Calculated properties

At the SCAN level, TaNbCN [P4/mmm] shows a density of states within about 0.2 eV of the Fermi level of 0.394 states/eV per atom and a mean Fermi velocity of 8.526 10⁵ m/s.

According to PW91, rhombohedral Ru2RhNiAl4 [R-3m] (-3% uniaxial strain along [0001], other dimensions held) has a density of states within about 0.2 eV of the Fermi level of 0.186 states/eV per atom, an energy relative to the unstrained cell of 14.16 meV/atom and a uniaxial stress, positive in tension of -11.99 GPa.

At the DFT (LDA) level, trigonal HfPd2Te4Se2 [P3m1] (+1.6% biaxial strain in the (0001) plane, other dimensions held) shows a density of states within about 0.2 eV of the Fermi level of 0.488 states/eV per atom.

At the DFT (LDA) level, AuCu3-type LuPd3 (remark: doubtful) shows a density of states within about 0.2 eV of the Fermi level of 0.597 states/eV per atom.

According to DFT-PBEsol, a 2D slab of Zr2S2SeTe (remark: doubtful) has a density of states within about 0.2 eV of the Fermi level of 0.132 states/eV per atom.

According to LDA (VWN), rhombohedral AgCu2Sn [R-3m] (at 4.5 GPa) has a density of states within about 0.2 eV of the Fermi level of 0.226 states/eV per atom.

According to PBEsol+D3, cubic Mg2TlAl [F-43m] has a density of states within about 0.2 eV of the Fermi level of 0.425 states/eV per atom.

According to DFT-PBE, Pb2Ru2O5 [P4/mmm] has a density of states within about 0.2 eV of the Fermi level of 0.775 states/eV per atom.

At the DFT-PBE level, tetragonal W2ZnAl [P4/mmm] shows a density of states within about 0.2 eV of the Fermi level of 0.654 states/eV per atom and a mean Fermi velocity of 5.403 10⁵ m/s.

According to DFT (LDA), orthorhombic ThGa [Cmcm] has a density of states within about 0.2 eV of the Fermi level of 0.857 states/eV per atom and a mean Fermi velocity of 3.942 10⁵ m/s.

According to DFT-PBEsol, trigonal Au2Cu2In [P3m1] has a density of states within about 0.2 eV of the Fermi level of 0.292 states/eV per atom.

According to DFT (LDA), B2 ruthenium monosilicide (remark: doubtful) has a density of states within about 0.2 eV of the Fermi level of 0.124 states/eV per atom.

At the DFT-PBE level, hcp Fe [P63/mmc] shows a density of states within about 0.2 eV of the Fermi level of 1.182 states/eV per atom and a mean Fermi velocity of 3.688 10⁵ m/s.

At the DFT-PBEsol level, L12 TaCo3 [Pm-3m] (-3% biaxial strain in the (111) plane) shows a density of states within about 0.2 eV of the Fermi level of 0.936 states/eV per atom, a mean Fermi velocity of 2.661 10⁵ m/s and a mean in-plane stress, positive in tension of -20.95 GPa.

According to DFT-PBE, rhombohedral Ni4GeSi3 [R3] (-2% biaxial strain in the (0001) plane) has a density of states within about 0.2 eV of the Fermi level of 0.406 states/eV per atom, an energy relative to the unstrained cell of 7.605 meV/atom and a mean in-plane stress, positive in tension of -4.994 GPa.

At the DFT-PBEsol level, cubic LuNi4Sn [F-43m] shows a density of states within about 0.2 eV of the Fermi level of 0.845 states/eV per atom.